Simulation summary

Formula	Space group	System	Functional	Result	experimental value
Co5Pd	R32, #155	-3% strain applied along the [1-100] axis	GGA-PBEsol	lattice parameter a 4.283 angstrom; unit cell dimension c 12.22 angstrom; density 10.07 g/cc; average nearest-neighbor distance ⟨dNN⟩ 2.427 angstrom; minimum first-shell distance around Co 2.405 angstrom; maximum first-shell bond length around cobalt 2.555 angstrom	-
AlB5N6	Amm2, #38	-	PBE+D3(BJ)	lattice parameter a 6.436 angstrom; lattice parameter b 2.590 angstrom; unit cell dimension c 13.76 angstrom; density 2.390 g/cc; average nearest-neighbor distance ⟨dNN⟩ 1.475 angstrom	-
Sc3PSe7	R3m, #160	pressure: 4 GPa	GGA-PBE	lattice parameter a 9.134 angstrom; unit cell dimension c 10.88 angstrom; density 4.555 g/cc; average nearest-neighbor distance ⟨dNN⟩ 2.416 angstrom; average first-shell bond length around the Se site 2.480 angstrom	-
W2TiRuO8	Pm	+1.5% biaxial strain in the (001) plane	GGA-PBE	lattice parameter a 4.905 angstrom; lattice parameter b 2.898 angstrom; unit cell dimension c 9.489 angstrom; density 7.936 g/cc; average nearest-neighbor distance ⟨dNN⟩ 1.939 angstrom; minimum first-shell distance around W 1.851 angstrom	-
TiMo	R-3m, #166	pressure: 1.5 GPa	r²SCAN	lattice parameter a 3.030 angstrom; unit cell dimension c 12.12 angstrom; density 7.437 g/cc; average nearest-neighbor distance ⟨dNN⟩ 2.672 angstrom; minimum first-shell distance around Mo 2.672 angstrom; maximum first-shell bond length around molybdenum 3.030 angstrom	-
K6V2O7	P21/c	-	PBE+U	lattice parameter a 6.659 angstrom; lattice parameter b 9.209 angstrom; unit cell dimension c 11.44 angstrom; angle between the a and c axes of the conventional cell 123.4 deg	-
Ag5AuIn2	C222, #21	-1.6% strain applied along the [010] axis	GGA-PBEsol	lattice parameter a 5.855 angstrom; lattice parameter b 8.240 angstrom; unit cell dimension c 5.867 angstrom; density 11.33 g/cc; average nearest-neighbor distance ⟨dNN⟩ 2.911 angstrom; minimum first-shell distance around Ag 2.910 angstrom	-
As	R-3m	-	GGA-PBEsol	lattice parameter a 3.800 angstrom; unit cell dimension c 4.687 angstrom; density 6.366 g/cc; average nearest-neighbor distance ⟨dNN⟩ 2.694 angstrom	As (A7, R-3m): density 5.72 g/cm³ (298 K)
Ga2Al2PAs3	Cm, #8	-	GGA-PBEsol	lattice parameter a 13.16 angstrom; lattice parameter b 3.973 angstrom; unit cell dimension c 6.874 angstrom; density 4.214 g/cc; average nearest-neighbor distance ⟨dNN⟩ 2.409 angstrom; angle between the a and c axes of the conventional cell 100.1 deg	-
CdZn3STe3	Pm, #6	(001) biaxial strain, ε = +1%	GGA-PBE	lattice parameter a 10.39 angstrom; lattice parameter b 4.359 angstrom; unit cell dimension c 10.21 angstrom; density 5.205 g/cc; average nearest-neighbor distance ⟨dNN⟩ 2.571 angstrom; minimum first-shell distance around Te 2.656 angstrom	-
Ba6IrMn5O18	P3m1, #156	-	PBE+U	lattice parameter a 5.754 angstrom; unit cell dimension c 14.15 angstrom	-
tetragonal potassium niobium oxide	-	(001) biaxial strain, ε = -2.4%	GGA-PBE	lattice parameter a 3.898 angstrom; density 3.964 g/cc; average nearest-neighbor distance ⟨dNN⟩ 2.078 angstrom; minimum first-shell distance around Nb 1.791 angstrom; maximum first-shell bond length around niobium 1.994 angstrom; out-of-plane strain normal to (001) 17.90 %	unstrained KNbO3 (distorted perovskite, Amm2): density 4.62 g/cm³; unstrained KNbO3 (tetragonal, P4mm): a = 3.997, c = 4.064 Å (phase above 224 C)